Calculations on tetragonal As$_2$Pt$_2$Sr (P4/nmm) (ε$_{biax}$ = -2.4% in the (100) plane) with DFT (PBEsol) yield a density of states within about 0.2 eV of the Fermi level of 0.511 states/eV per atom and a mean in-plane stress, positive in tension of -3.775 GPa.

Calculations on orthorhombic AgW (Cmmm) with DFT (PBEsol) yield a density of states within about 0.2 eV of the Fermi level of 0.696 states/eV per atom and a mean Fermi velocity of 5.576 10⁵ m/s.

Calculations on CoIrAl2 (P4/mmm) with BLYP yield a density of states within about 0.2 eV of the Fermi level of 0.315 states/eV per atom, a mean Fermi velocity of 4.062 10⁵ m/s, a spin polarisation near the Fermi level of 17.22 % and a largest spin moment on one atom of 0.257 μB.

Calculations on tetragonal PtSb$_3$Zn (I4mm) with DFT-LDA yield a density of states within about 0.2 eV of the Fermi level of 0.518 states/eV per atom.

With RPBE, we obtain for orthorhombic AuGe$_2$Ru (Pmn2$_1$) a density of states within about 0.2 eV of the Fermi level of 0.320 states/eV per atom.

Calculations on rhombohedral Hf$_2$N$_5$Ti$_2$Zr (R3m) (at the lattice parameters of ZrTi$_2$Nb$_2$N$_5$) with DFT (PBEsol) yield a density of states within about 0.2 eV of the Fermi level of 0.331 states/eV per atom.

Calculations on tetragonal CNb$_2$Si (P4/mmm) with DFT-LDA yield a density of states within about 0.2 eV of the Fermi level of 0.530 states/eV per atom and a mean Fermi velocity of 5.612 10⁵ m/s.

Calculations on cubic AgCoMnSn (F$\bar{4}$3m) (ε = +1.6% along [111], all other strain components zero) with WC yield a density of states within about 0.2 eV of the Fermi level of 0.808 states/eV per atom, a mean Fermi velocity of 3.705 10⁵ m/s, a spin polarisation near the Fermi level of -38.89 % and a largest spin moment on one atom of 3.435 μB.

With DFT (PBEsol), we obtain for orthorhombic MoO$_6$Te (Pmm2) (at the lattice parameters of WMoO$_6$) (remark: doubtful) a density of states within about 0.2 eV of the Fermi level of 0.096 states/eV per atom.

With PBE+D3(BJ), we obtain for monoclinic PtS$_2$Se$_2$V (P2/m) a density of states within about 0.2 eV of the Fermi level of 0.480 states/eV per atom, a spin polarisation near the Fermi level of 63.94 % and a largest spin moment on one atom of 1.223 μB.

Calculations on CuAl2-type NiZr$_2$ with DFT (PBEsol) yield a density of states within about 0.2 eV of the Fermi level of 1.025 states/eV per atom.

Calculations on GeMo3C3Sn (P3m1) with rVV10 yield a density of states within about 0.2 eV of the Fermi level of 0.454 states/eV per atom.